DFT results

According to DFT (r2SCAN), Ca2Fe2As2N in C2/m has a minimum Fe–N interatomic distance of 1.84 Å, a minimum Fe–As interatomic distance of 2.42 Å and a minimum Ca–N interatomic distance of 2.58 Å. At the DFT (r2SCAN) level, ordered AuSb₀.₅As₀.₅ in R3̄m, #166 shows a minimum Au–As interatomic distance of 2.70 Å and a minimum Au–Sb interatomic distance of 2.84 Å. At the r2SCAN+rVV10 level, TbMgInCl₆ in P3̄1c, #163 shows a minimum Mg–Cl interatomic distance of 2.51 Å, a minimum Tb–Cl interatomic distance of 2.65 Å and a minimum In–Cl interatomic distance of 3.14 Å. At the DFT (r2SCAN) level, Ni₇SnAs₂ in I4/mmm, #139 shows a minimum Ni–As interatomic distance of 2.31 Å, a nearest-neighbour Ni–Ni distance of 2.61 Å and a minimum Ni–Sn interatomic distance of 2.61 Å. At the DFT (r2SCAN) level, Ag2ZnIn in P4/mmm shows a minimum Ag–Zn interatomic distance of 2.72 Å and a minimum Ag–In interatomic distance of 2.99 Å. According to r2SCAN+U, LiCr₃O₈ in C2/m, #12 has a minimum Cr–O interatomic distance of 1.58 Å and a minimum Li–O interatomic distance of 2.14 Å. According to DFT (r2SCAN), Ba₂CuGa₃Sn₄ in P4̄m2, #115 has a minimum Ga–Sn interatomic distance of 2.71 Å, a minimum Cu–Sn interatomic distance of 2.78 Å and a minimum Ba–Cu interatomic distance of 3.54 Å. At the DFT (r2SCAN) level, TiNi5Ge in P4/mmm shows a minimum Ni–Ge interatomic distance of 2.34 Å, a nearest-neighbour Ni–Ni distance of 2.52 Å and a minimum Ti–Ni interatomic distance of 2.52 Å. At the r2SCAN+U+rVV10 level, LiV₂F₁₀·2H₂O in P1, #1 shows a minimum O–H interatomic distance of 0.98 Å, a minimum H–F interatomic distance of 1.65 Å, a minimum V–F interatomic distance of 1.71 Å and a minimum Li–F interatomic distance of 1.80 Å. According to r2SCAN+rVV10, K2AgU3S8 in Cm has a minimum Ag–S interatomic distance of 2.57 Å, a minimum U–S interatomic distance of 2.64 Å and a minimum K–S interatomic distance of 3.13 Å. At the r2SCAN+rVV10 level, C8H15ClN4O3 in P-1 shows a minimum H–Cl interatomic distance of 2.11 Å. At the r2SCAN+rVV10 level, C₂₆H₂₂O₁₀ in P1̄, #2 shows a minimum H–O interatomic distance of 1.01 Å, a minimum C–H interatomic distance of 1.08 Å, a minimum C–O interatomic distance of 1.22 Å and a nearest-neighbour C–C distance of 1.39 Å. At the DFT (r2SCAN) level, CsBi(SO4)2 in R-3 shows a minimum S–O interatomic distance of 1.45 Å, a minimum Bi–O interatomic distance of 2.36 Å and a minimum Cs–O interatomic distance of 3.16 Å. According to r2SCAN+rVV10, SnGe3Se4 in Pm has a minimum Ge–Se interatomic distance of 2.54 Å and a minimum Sn–Se interatomic distance of 2.73 Å. According to DFT (r2SCAN), BaMgSn in P4/nmm, #129 has a minimum Mg–Sn interatomic distance of 3.01 Å and a minimum Ba–Sn interatomic distance of 3.63 Å. At the r2SCAN+rVV10 level, CsTlBr₂ in R3̄m, #166 shows a minimum Tl–Br interatomic distance of 3.35 Å and a minimum Cs–Br interatomic distance of 3.57 Å.